Simulation summary

Compound & Space group & System & Method & Remark & Result \\
\hline
ordered Hg$_{0.5}$Zn$_{0.5}$S & Cm, no. 8 & fluorine-for-sulfur substitution (FS), site at 0.67 0 0.52, multiplicity 2, Wyckoff letter a & HSE06 & further charges may be stable & transition level above valence band (+1/-1) 1.49 eV; transition level below conduction band (+1/-1) 0.03 eV \\
orthorhombic silicon disulfide & - & vacancy on the sulfur sublattice (VS), under the most favorable growth conditions for the defect & r2SCAN+rVV10 with HSE06 band edges & further charges may be stable & formation energy with Fermi level at valence band top (charge +2) 1.89 eV; formation energy with Fermi level at valence band top (charge +1) 1.88 eV; formation energy with Fermi level at valence band top (charge 0) 1.61 eV; formation energy with Fermi level at valence band top (charge -1) 5.09 eV; formation energy with Fermi level at valence band top (charge -2) 9.34 eV \\
CsBi2Br7 & P-1 & (001) surface, ending in Br over Br and Bi & r2SCAN+rVV10 & - & empty surface states below conduction bottom 0.16 eV; tensile surface stress averaged over directions 0.1 N/m \\
Ca2BiO2(AsO4) & Cmc21 & Ca on Bi's site & r2SCAN with HSE06 band edges & - & emission width at 300 K (electron capture at charge 0) 0.72 eV \\